[SG4] CuAu3Ag2Zn8 in Pm (remark: doubtful: it includes the strain energy of another functional's geometry): energy of mixing ΔE_mix (reference states: Au2AgZn4 and Cu2AgZn4, both in space group R-3m) = 11.68 meV/atom